Simulation summary

According to RPBE, the (202̄1) facet of hexagonal calcium ruthenium rhodium phosphide (CaRu₃Rh₃P₄) [P6̄m2, No. 187] has a RPBE ΔE_ads(*N) of -0.25 eV. At the r2SCAN meta-GGA level, monoclinic Mo₂SbSe₂ [P2₁/m, No. 11] shows a formation energy of -0.4 eV/atom. As measured, Sm2O3 (phase not stated) has a formation enthalpy of -433.9 kcal/mol (298 K, combustion calorimetry). At the r2SCAN meta-GGA level, rhombohedral samarium oxide (Sm₂O₃) [R3̄c, No. 167] shows a formation energy of -3.7 eV/atom. According to Quantum ESPRESSO (PBE), a 10 µm thick 4H-SiC layer with a doping concentration of 1 × 10¹⁶ cm⁻³ (remark: an upper limit) has a common logarithm of the tunnelling current at the onset of breakdown of -20 A/cm².